DFT results

Formula & Case & Theory & Remark & Result \\
\hline
isolated slab with 6 metal-atom layers built from bulk ferroelectric Pca21 ZrO₂ in the (100) orientation & polar axis c, 1×2 cell, bare, doped with 1 Ti for Zr per 51 Å² cell, dopants in the second cation layer & r²SCAN+rVV10 & not checked against measurements; the doped film is only metastable & mean change on doping in the bond vectors of cation layer 1 (counted from the face near the dopants) 0.21 Å; mean change on doping in the bond vectors of cation layer 2 (counted from the face near the dopants) 0.24 Å; mean change on doping in the bond vectors of cation layer 3 (counted from the face near the dopants) 0.07 Å; mean change on doping in the bond vectors of cation layer 4 (counted from the face near the dopants) 0.04 Å; mean change on doping in the bond vectors of cation layer 5 (counted from the face near the dopants) 0.02 Å; mean change on doping in the bond vectors of cation layer 6 (counted from the face near the dopants) 0.02 Å \\
slab model of the tetragonal ZrO₂ (101) surface (P42/nmc, free-standing, 6 cation layers) & indexed on a 3.6 × 3.6 × 5.2 Å cell, with 2 H2O taken up on each face, doped with 1 Al for Zr and 1 interstitial H per 45 Å² cell, dopants in the middle layers & r²SCAN+rVV10 & not checked against measurements; the doped film is only metastable & mean change on doping in the bond vectors of cation layer 1 (counted from the surface, mean of both faces) 0.15 Å; mean change on doping in the bond vectors of cation layer 2 (counted from the surface, mean of both faces) 0.14 Å; mean change on doping in the bond vectors of cation layer 3 (counted from the surface, mean of both faces) 0.19 Å \\